GaAl3N4 (Cm), neutral interstitial lithium atom (Li_i), 32-atom host supercell, chemical potentials taken from the elemental phases by PET-OMat-S (machine-learned potential) => E_f 1.68 eV
PdNi (P-6m2) by DFT (PBEsol) => enthalpy of formation 0.10 eV atom⁻¹